Computed values

We ran r²SCAN+rVV10 on the reaction Si-OH + H2S → Si-SH + H2O of one molecule with one Si-OH bond in amorphous SiO₂ containing one OH for every six silicon atoms (simulated as Si₃₆O₇₅H₆) (reaction at Si in 4-fold O coordination, cleaving a representative 1.61 Å bond to O that links 1 H and 1 Si at an angle of 120°) (remark: this method missed its lab check on reaction energies; the glass is a bond-switching model) and found that its free energy of reaction (each gas at 1 bar, with the by-product removed to the gas, 25 °C) is 0.76 eV, its free energy of reaction (each gas at 1 bar, with the by-product removed to the gas, 400 °C) is 0.78 eV and its free energy of reaction (each gas at 1 bar, with the by-product removed to the gas, 900 °C) is 0.80 eV. When the reaction Zn-O + H2 → Zn-H + H-O of one molecule with one Zn-O bond in amorphous-phase Zn₂SiO₄ (one scissile bond of 3.36 Å picked for a low-energy TS, attacked Zn centre bearing 3 O, departing O bearing 1 Si and 2 Zn at 65°, 113° and 139° to the scissile bond) is calculated with r²SCAN+rVV10 (remark: this method missed its lab check on reaction energies; a learned potential made the glass; other bonds change too; the search is unsure in glasses with a metal; reducing the cations instead may be far more favourable; the attacked bond doesn't fully break; counted from a lower form of the glass), the free energy of reaction (each gas at 1 bar, 25 °C) is -0.06 eV, the free energy of reaction (each gas at 1 bar, 400 °C) is 0.45 eV and the free energy of reaction (each gas at 1 bar, 900 °C) is 1.14 eV. When the reaction Si-O + HCl → Si-Cl + H-O of one molecule with one Si-O bond in borosilicate glass with four B to 15 Si (modelled as Si30B8O72) (at one 1.61 Å bond picked as typical, with the attacked Si bonded to 4 O, and the leaving O to 2 Si at an angle of 144° to the bond) is calculated with r²SCAN+rVV10 (remark: this method missed its lab check on reaction energies; the glass is a bond-switching model), the free energy of reaction (each gas at 1 bar, 25 °C) is 1.36 eV, the free energy of reaction (each gas at 1 bar, 400 °C) is 1.93 eV and the free energy of reaction (each gas at 1 bar, 900 °C) is 2.64 eV. We ran r²SCAN+rVV10 on the reaction Si-H + H2 → Si-H + H2 of one molecule with one Si-H bond in amorphous hydrogenated silicon-rich nitride (SiN:H) with 13 atomic percent hydrogen (simulation cell Si₅₂N₅₆H₁₆) (attacked site SiH_1N_2Si_1, representative 1.46 Å bond, leaving H bound to 1 Si) (remark: this method missed its lab check on reaction energies; the glass is a bond-switching model; an exchange, so it measures only a rearrangement of the glass) and found that its free energy of reaction (each gas at 1 bar, with the by-product removed to the gas, 25 °C) is 0.00 eV, its free energy of reaction (each gas at 1 bar, with the by-product removed to the gas, 400 °C) is 0.00 eV and its free energy of reaction (each gas at 1 bar, with the by-product removed to the gas, 900 °C) is 0.00 eV. When the reaction Hf-O + HBr → Hf-Br + H-O of one molecule with one Hf-O bond in amorphous HfSiO4 (at one 2.11 Å bond picked as typical, with the attacked Hf bonded to 6 O, and the leaving O to 1 Si and 2 Hf at angles of 92° and 135° to the bond) is calculated with r²SCAN+rVV10 (remark: this method missed its lab check on reaction energies; a learned potential made the glass; other bonds change too; the search is unsure in glasses with a metal; the attacked bond doesn't fully break), the free energy of reaction (each gas at 1 bar, 25 °C) is 1.76 eV, the free energy of reaction (each gas at 1 bar, 400 °C) is 2.39 eV and the free energy of reaction (each gas at 1 bar, 900 °C) is 3.20 eV. When the reaction Ti-O + HF → Ti-F + H-O of one molecule with one Ti-O bond in amorphous SrTiO3 (at one 1.78 Å bond picked as typical, with the attacked Ti bonded to 4 O, and the leaving O to 1 Ti and 3 Sr at angles of 99°, 108° and 133° to the bond) is calculated with r²SCAN+rVV10 (remark: this method missed its lab check on reaction energies; a learned potential made the glass; other bonds change too; the search is unsure in glasses with a metal; the molecule splits at another bond first; the attacked bond doesn't fully break), the free energy of reaction (each gas at 1 bar, 25 °C) is -0.94 eV, the free energy of reaction (each gas at 1 bar, 400 °C) is -0.35 eV and the free energy of reaction (each gas at 1 bar, 900 °C) is 0.42 eV. We ran r²SCAN+rVV10 on the reaction Se-Se + H2 → Se-H + H-Se of one molecule with one Se-Se bond in amorphous-phase As₂Se₃ (d(Se–Se) = 2.37 Å, site selected for a low-lying TS, attacked Se (1 Se + 1 As), leaving Se (1 Se + 1 As, at 86° to the bond)) (remark: this method missed its lab check on reaction energies; a learned potential made the glass) and found that its free energy of reaction (each gas at 1 bar, 25 °C) is 0.48 eV, its free energy of reaction (each gas at 1 bar, 400 °C) is 0.93 eV and its free energy of reaction (each gas at 1 bar, 900 °C) is 1.53 eV.